Hf3Ti7O20 (space group P2/c), gap: HSE06, wavelength: 589, thickness: 500 by r2SCAN with independent particles and HSE06's gap → spread of the absorption onset energy E_onset between polarisations 0.10 eV, α at λ = 589 nm 0.00 per μm, maximum theoretical power conversion efficiency (PCE) of a solar absorber layer 500 nm thick 0.0 %, independent-particle electronic dielectric constant 5.22, Vd 24.3
TiVO3 (space group R-3, rhombohedral) by r2SCAN+U with independent particles and r2SCAN+U's gap → spread of the absorption onset energy E_onset between polarisations 0.00 eV, independent-particle electronic dielectric constant 9.43, α at λ = 589 nm 33.01 per μm, maximum theoretical power conversion efficiency (PCE) of a solar absorber layer 30 nm thick 17.7 %
Cu2FeRhO4 (space group P2/m, monoclinic), gap: HSE06, wavelength: 193, thickness: 500 by r2SCAN+U with independent particles and HSE06's gap → spread of the absorption onset energy E_onset between polarisations 0.07 eV, α at λ = 193 nm 68.79 per μm, maximum theoretical power conversion efficiency (PCE) of a solar absorber layer 500 nm thick 16.7 %, independent-particle electronic dielectric constant 7.33
Na2MgSnS4 (space group P2/m, monoclinic) by r2SCAN+rVV10 with independent particles and HSE06's gap → spread of the absorption onset energy E_onset between polarisations 0.42 eV, independent-particle electronic dielectric constant 5.39, maximum theoretical power conversion efficiency (PCE) of a solar absorber layer 500 nm thick 16.1 %, α at λ = 589 nm 1.15 per μm
Rb2Te2 (space group Pbam, orthorhombic) by r2SCAN+rVV10 with independent particles and HSE06's gap → spread of the absorption onset energy E_onset between polarisations 1.19 eV, independent-particle electronic dielectric constant 5.60, maximum theoretical power conversion efficiency (PCE) of a solar absorber layer 500 nm thick 17.8 %, α at λ = 589 nm 9.85 per μm
LiSiSe (space group P-3m1) by r2SCAN with independent particles and HSE06's gap → spread of the absorption onset energy E_onset between polarisations 1.45 eV, independent-particle electronic dielectric constant 7.06, maximum theoretical power conversion efficiency (PCE) of a solar absorber layer 500 nm thick 30.7 %, α at λ = 589 nm 3.27 per μm
Na2N2O3 (space group P-1, triclinic), gap: HSE06, wavelength: 589, thickness: 500 by r2SCAN+rVV10 with independent particles and HSE06's gap → spread of the absorption onset energy E_onset between polarisations 1.25 eV, α at λ = 589 nm 0.00 per μm, maximum theoretical power conversion efficiency (PCE) of a solar absorber layer 500 nm thick 0.0 %, independent-particle electronic dielectric constant 2.83, Vd 18.1
ordered Cd0.8Zn0.2Se (space group R3m, rhombohedral) by r2SCAN with independent particles and HSE06's gap → spread of the absorption onset energy E_onset between polarisations 0.10 eV, independent-particle electronic dielectric constant 6.17, maximum theoretical power conversion efficiency (PCE) of a solar absorber layer 30 nm thick 7.6 %, α at λ = 589 nm 4.91 per μm
KCdCl3 (potassium cadmium trichloride) (space group Pnma, orthorhombic), gap: HSE06, wavelength: 589, thickness: 500 by r2SCAN+rVV10 with independent particles and HSE06's gap → spread of the absorption onset energy E_onset between polarisations 0.29 eV, α at λ = 589 nm 0.00 per μm, maximum theoretical power conversion efficiency (PCE) of a solar absorber layer 500 nm thick 0.0 %, independent-particle electronic dielectric constant 3.10, Vd 40.3
orthorhombic Ga2Se3 (space group Imm2) by r2SCAN with independent particles and HSE06's gap → spread of the absorption onset energy E_onset between polarisations 0.88 eV, independent-particle electronic dielectric constant 7.03, maximum theoretical power conversion efficiency (PCE) of a solar absorber layer 500 nm thick 18.0 %, α at λ = 589 nm 0.97 per μm; vs experimental value: Ga2Se3 (phase not stated): electronic permittivity = 8.9
Al5Nb3O12 (space group Cmcm) by r2SCAN+rVV10 with independent particles and HSE06's gap → spread of the absorption onset energy E_onset between polarisations 2.66 eV, independent-particle electronic dielectric constant 5.88, maximum theoretical power conversion efficiency (PCE) of a solar absorber layer 500 nm thick 17.6 %, α at λ = 589 nm 0.19 per μm
KGaSe2 (space group I-4m2, tetragonal) by r2SCAN with independent particles and HSE06's gap → spread of the absorption onset energy E_onset between polarisations 0.57 eV, independent-particle electronic dielectric constant 5.40, maximum theoretical power conversion efficiency (PCE) of a solar absorber layer 500 nm thick 10.3 %, α at λ = 589 nm 0.00 per μm